First-principles data

With DFT-r2SCAN, we obtain for rubidium orthovanadate (I-42m) a holes' distance to the next band at their edge of 0.26 eV, an electrons' least distance to the next band, among the states near their edge of 0.34 eV and a holes' least distance to the next band, among the states near their edge of 0.13 eV. With G0W0 with the Wannier-Mott model (from r2SCAN), we obtain for W2PSe4Cl3 (R3) (remark: with the binding by the Wannier-Mott model) a calculated optical gap by G0W0 and the Bethe-Salpeter equation of 1.95 eV. With DFT-r2SCAN, we obtain for ScS<sub>2</sub>C<sub>2</sub>N<sub>2</sub>Cl (C2/m) an electronic permittivity of 3.67. With DFT-r2SCAN, we obtain for Ru<sub>3</sub>P<sub>2</sub> (P-3m1) a net magnetic moment of 0.0 μB per atom. Calculations on NaGeBrF2 (P2_1/m) with DFT-r2SCAN yield a net magnetic moment of 0.0 μB per atom. Calculations on Li2TiO3 (Imm2) with r2SCAN, on the structure from HSE06, of the electrons alone, at long wavelengths yield a refractive index in r2SCAN of 2.130 and a birefringence in r2SCAN of 0.385. With DFT-r2SCAN, we obtain for SmTaO4 (P21/c) a static dielectric constant of 34. With r2SCAN with spin-orbit coupling, we obtain for GeAsSe (R-3m) a band gap by r2SCAN with spin-orbit coupling of 0.00 eV and a topological band gap by r2SCAN of 0.00 eV. Calculations on CaAs<sub>2</sub>O<sub>6</sub> (P-31m) with r2SCAN+rVV10 yield a density of 4.64 g/cm³, an energy above competing phases of -84 meV/atom and a cohesive energy of 4.82 eV/atom. Calculations on Pd<sub>4</sub>LaCa<sub>3</sub>N<sub>4</sub> (P4/mmm) with r2SCAN+rVV10 yield a volume of 16 Å³ per atom. Calculations on GdOs4Sb12 (Im-3) with DFT-r2SCAN yield a density of 9.65 g/cm³, an energy above competing phases of 16 meV/atom, a cohesive energy of 4.13 eV/atom and a states at Fermi level of 0.57 per eV per atom. Calculations on MgAgTlCl<sub>6</sub> (P312) with optB86b-vdW yield a net magnetic moment of 0.0 μB per atom. Calculations on CaB2O4 (Pbcn) (element: Ca) with a learned potential, harmonic, on a structure that the potential relaxed and DFT didn't yield a lowest optical phonon at Γ (negative if imaginary) by a learned potential of 77 cm⁻¹, a highest phonon at Γ without the LO shift by a learned potential of 1630 cm⁻¹, a lowest phonon among the waves that double the cell (negative if imaginary) by a learned potential of 46 cm⁻¹, a most imaginary phonon (negative, or 0 if there is none) by a learned potential of 0 cm⁻¹, a top of the phonon spectrum by a learned potential of 1643 cm⁻¹ and a mean phonon frequency by a learned potential of 599 cm⁻¹. Calculations on LiPtH2 (P4/mmm) with DFT-PBEsol yield a phonon-limited resistivity at 300 K along the best direction of 4.21 μΩ cm, a ratio of the highest to the lowest resistivity by direction of 2.71, a phonon-limited resistivity at 77 K by Ziman's formula of 0.30 μΩ cm, a rise of the phonon-limited resistivity with temperature at 300 K of 0.524 % per K, a Drude lifetime of the electrons at 300 K of 14.6 fs and a plasma energy in PBEsol of 7.92 eV. Calculations on zinc-blende GaAs (F-43m) (temperature: 300, bands: hse06, carriers: electrons, doping: 19) with strained cells' stresses (r2SCAN) yield a longitudinal modulus, as AMSET was given it of 136 GPa. With DFT-r2SCAN, we obtain for HoScO3 (Pnma) a density of 7.08 g/cm³ and an energy above competing phases of 21 meV/atom.